Calculated properties

Q: What does DFT (PBEsol) give for La2AlGaO6 [R-3] (remark: without LO-TO splitting)?
A: The maximum zone-center phonon frequency (no LO-TO splitting) is 729 cm⁻¹.